Formula, Space group, System, measured, Method, Result
AlCo3Fe4, "R-3m, #166", -, -, r2SCAN, ρ_calc 7.69 g/cc; decomposition energy (negative if stable) 34 meV/atom; cohesive energy (E_coh) 4.78 eV per atom; Fermi-level density of states 0.32 per eV per atom
ZrMgI4, "P3m1, #156", -, -, r2SCAN, ρ_calc 5.05 g/cc; decomposition energy (negative if stable) 50 meV/atom; cohesive energy (E_coh) 3.16 eV per atom
PdEuO2, "P4/mmm, #123", -, -, r2SCAN, ρ_calc 8.82 g/cc; decomposition energy (negative if stable) 196 meV/atom; cohesive energy (E_coh) 4.94 eV per atom; Fermi-level density of states 1.19 per eV per atom
AlZn2CsTe4, "P2, #3", -, -, PBE, ρ_calc 4.06 g/cc; decomposition energy (negative if stable) 32 meV/atom; cohesive energy (E_coh) 2.61 eV per atom
In5Ni9Ti3Hf2, "C2, #5", -, -, r2SCAN, ρ_calc 9.34 g/cc; decomposition energy (negative if stable) 41 meV/atom; cohesive energy (E_coh) 4.62 eV per atom; Fermi-level density of states 0.78 per eV per atom
Ba2MnO5B, "Ima2, #46", -, -, r2SCAN+U+rVV10, ρ_calc 5.78 g/cc; Fermi-level density of states 0.181 per eV per atom
HgPbF4, "I4/mcm, #140", -, -, r2SCAN, ρ_calc 8.44 g/cc; decomposition energy (negative if stable) 0 meV/atom; cohesive energy (E_coh) 3.22 eV per atom
K28Rb9Cl37, "P-4m2, #115", -, -, r2SCAN, ρ_calc 1.98 g/cc; decomposition energy (negative if stable) 40 meV/atom; cohesive energy (E_coh) 3.26 eV per atom
SnSrN2, "R-3m, #166", -, -, r2SCAN, ρ_calc 6.74 g/cc; decomposition energy (negative if stable) 81 meV/atom; cohesive energy (E_coh) 4.07 eV per atom
RuLiO2, "Pnnm, #58", -, -, r2SCAN, ρ_calc 6.70 g/cc; decomposition energy (negative if stable) 93 meV/atom; cohesive energy (E_coh) 4.81 eV per atom; Fermi-level density of states 0.39 per eV per atom
Zr2Cs3Cl9, "P6_3/mmc, #194", -, -, r2SCAN+rVV10, ρ_calc 3.61 g/cc; decomposition energy (negative if stable) 10 meV/atom; cohesive energy (E_coh) 4.18 eV per atom
InCu3I6, "P-31m, #162", -, -, r2SCAN+rVV10, ρ_calc 5.70 g/cc; decomposition energy (negative if stable) 9 meV/atom; cohesive energy (E_coh) 2.73 eV per atom
Al12ZrMg12Li4, "I-43m, #217", -, -, r2SCAN, ρ_calc 2.21 g/cc; decomposition energy (negative if stable) 25 meV/atom; cohesive energy (E_coh) 2.72 eV per atom; Fermi-level density of states 0.30 per eV per atom
Cr2VSi6, "I4/mmm, #139", -, -, PBE, ρ_calc 4.89 g/cc; decomposition energy (negative if stable) 25 meV/atom; cohesive energy (E_coh) 4.93 eV per atom; Fermi-level density of states 0.32 per eV per atom
AuAgBr4, "Ibam, #72", spin-unpolarized, -, r2SCAN+rVV10, ρ_calc 6.25 g/cc; cohesive energy (E_coh) 2.39 eV per atom
LiKO, "P4/nmm, #129", -, -, r2SCAN, ρ_calc 2.65 g/cc; decomposition energy (negative if stable) 18 meV/atom; cohesive energy (E_coh) 3.31 eV per atom
In4TbTe5, "R-3m, #166", -, -, r2SCAN+rVV10, ρ_calc 6.65 g/cc; decomposition energy (negative if stable) 61 meV/atom; Fermi-level density of states 0.41 per eV per atom
Zn2Ho, "Imma, #74", -, -, PBE, ρ_calc 8.26 g/cc; decomposition energy (negative if stable) -41 meV/atom; Fermi-level density of states 0.61 per eV per atom
NH4PBr4, P-1, -, -, r2SCAN+D4, ρ_calc 2.92 g/cc
Cu6BaO8, "Cmmm, #65", -, -, r2SCAN, ρ_calc 5.72 g/cc; cohesive energy (E_coh) 4.23 eV per atom; Fermi-level density of states 0.228 per eV per atom
vacancy-ordered double perovskite Rb2TeCl6, Fm-3m, -, "density = 3.16 g/cm³ (K2PtCl6 type, 298 K, under carbon tetrachloride, pycnometry)", r2SCAN+rVV10, ρ_calc 3.25 g/cc; decomposition energy (negative if stable) -87 meV/atom; cohesive energy (E_coh) 2.90 eV per atom
Cu2ZnSiS4, Pmn21, -, density = 3.94 g/cm³ (orthorhombic), PBEsol, ρ_calc 4.13 g/cc
omeiite (OsAs2), -, -, density = 11.191 g/cm³ (loellingite), r2SCAN, ρ_calc 11.04 g/cc; decomposition energy (negative if stable) -184 meV/atom; cohesive energy (E_coh) 4.90 eV per atom
CrAlNiO4, "P4_122, #91", -, -, r2SCAN+U, ρ_calc 4.92 g/cc; decomposition energy (negative if stable) -3 meV/atom
Cr7Se9Cl3, "Cm, #8", -, -, r2SCAN, ρ_calc 4.78 g/cc; decomposition energy (negative if stable) 34 meV/atom; cohesive energy (E_coh) 3.64 eV per atom
RhH2, "P6_3mc, #186", -, -, r2SCAN, ρ_calc 8.42 g/cc; decomposition energy (negative if stable) 54 meV/atom; Fermi-level density of states 0.25 per eV per atom
FeMnRbS3, "C222_1, #20", -, -, r2SCAN, ρ_calc 3.49 g/cc; decomposition energy (negative if stable) 56 meV/atom; cohesive energy (E_coh) 3.94 eV per atom
BOF, "Pnma, #62", -, -, r2SCAN+rVV10, ρ_calc 2.45 g/cc; decomposition energy (negative if stable) -2 meV/atom; cohesive energy (E_coh) 6.12 eV per atom
Be2Os, "P-62m, #189", -, -, PBE, ρ_calc 10.52 g/cc; cohesive energy (E_coh) 5.20 eV per atom; Fermi-level density of states 0.39 per eV per atom
Ag2NaF6, "P1, #1", -, -, r2SCAN, ρ_calc 4.22 g/cc; decomposition energy (negative if stable) 78 meV/atom; cohesive energy (E_coh) 2.97 eV per atom; Fermi-level density of states 0.29 per eV per atom
paraelectric hexagonal MnYO3, -, -, "MnYO3 (hexagonal, P63cm): density = 5.14 g/cm³ (single crystal)", r2SCAN, ρ_calc 5.13 g/cc; decomposition energy (negative if stable) 22 meV/atom; cohesive energy (E_coh) 6.19 eV per atom
PbK2Cl6, "Fm-3m, #225", -, -, r2SCAN+rVV10, ρ_calc 3.29 g/cc; decomposition energy (negative if stable) 15 meV/atom; cohesive energy (E_coh) 2.98 eV per atom